We ran PET-MAD-S 1.6 (machine-learned potential) on CuP2Sn (space group I-42d, No. 122) and found that its cell volume per atom is 21.1 A^3/atom.
We ran SevenNet-0 (machine-learned potential) on HNZr (space group F-43m, No. 216) and found that its cell volume per atom is 10.9 A^3/atom.
When HgIn4P4Se (space group R3m, No. 160) is calculated with HISS, the cell volume per atom is 25.8 A^3/atom.
When GeSi3 (space group P-4m2, No. 115) is calculated with r2SCAN, the cell volume per atom is 20.7 A^3/atom.
When Se3Sr2 (space group I41md, No. 109) is calculated with SOGGA, the cell volume per atom is 26.7 A^3/atom.
We ran optB86b-vdW on RbNaIn2Si2 (space group P4mm) and found that its cell volume per atom is 28.0 A^3/atom.
We ran MACE-MPA-0 (machine-learned potential) on C3Ti4 (space group I4/mmm, No. 139) and found that its cell volume per atom is 11.5 A^3/atom.
We ran r2SCAN on CGeLaPd (space group P4/nmm, No. 129) and found that its cell volume per atom is 18.4 A^3/atom.
We ran HSE06 on MoNb2TaTi2 (space group Cmmm, No. 65) and found that its cell volume per atom is 17.2 A^3/atom.
We ran PBEsol on Cu3Ge2Ir4 (space group P-3m1, No. 164) and found that its cell volume per atom is 13.1 A^3/atom.
When InScTe2 (space group C2/m, No. 12) is calculated with PBEsol, the cell volume per atom is 29.0 A^3/atom.
When AlIr2Nb (space group Fm-3m, No. 225) is calculated with vdW-DF3-opt1, the cell volume per atom is 15.2 A^3/atom.